Calculated properties

compound, case, method, remark, log₁₀ of the uptake-rate ratio of oxidized Ru to SiO2 at 150 °C, log₁₀ of the uptake-rate ratio of oxidized Ru to SiO2 at 250 °C
"disordered RuO2 layer on Ru(0001), with 3.8 OH per nm² (a model of ruthenium's native oxide) versus amorphous SiO2 with 4.1 OH per nm²", "initial uptake of tricarbonyl(trimethylenemethane)ruthenium after the inhibitor acetic acid (100 Pa; a full layer wherever it stays), precursor partial pressure 10 Pa", transition-state theory on r2SCAN+rVV10 (no better than guessing on published processes), "this method missed its lab check on sticking probabilities; first steps on ideal surfaces, not a film's selectivity; one patch of a glass that a learned potential made; the reference surface relaxed to a lower form; the slab has a lower form; this approach missed its lab check on selectivity; uptake on SiO2 may be too high; uptake on oxidised Ru is rough", 6.7, 5.5